{"compound": "Ni2V4O9", "space_group": "P-3c1", "system": "(0001) facet", "method": "r²SCAN+rVV10", "surface energy σ [J m⁻²]": 1.24}